DFT results

Mn9Pd10Ge8 in R3m, (11-20)-oriented surface
functional: r²SCAN
surface energy γ: 1.36 J/m2

Rb5Gd2Sc3O10 in Cmcm
functional: r2SCAN+U ΔSCF, scaled to measurement
estimated lowest 4f→5d absorption energy of Ce³⁺: 2.13 eV

Be2AlSbTe2 in Pmmm, (011) surface
functional: r2SCAN+rVV10
surface energy γ: 0.22 J/m2

Cu16Cd8Sn7TcTe24Se8 in Cm
functional: r2SCAN+rVV10
shear modulus G: 20 GPa
Young's modulus (Y): 54 GPa

In2AlO4F in Pnma
functional: r2SCAN+rVV10
heat of formation: -2.50 eV/atom

Hg2AuAlS4 in I-42m
functional: r²SCAN
magnetization M: 0.00 μB/atom

Li2MgSnSe4 in I-42m
functional: r2SCAN+rVV10
density: 3.90 g/cm^3
formation energy ΔE_cp relative to the most competing phases: 5 meV atom⁻¹
E_coh: 3.50 eV/atom
observed: Li2MgSnSe4 (orthorhombic): density 3.867 g/cm³ (calculated from X-ray cell)

Mg13Ti3O14 in Pm-3m
functional: HSE06
calculated min. direct gap: 1.58 eV

MgPtO2(OH)2 in P2_1/c
functional: HSE06
calculated VBM–CBM gap: 3.01 eV

BaFe4B4 in P4_2/n
functional: PBEsol
heat of formation: -0.20 eV/atom

YZrRe3Os in R3m, (11-23)-oriented surface
functional: r²SCAN
surface energy γ: 2.64 J/m2

LiCu4Mg9BeAl5Te20 in I-4
functional: HSE06
calculated VBM–CBM gap: 2.70 eV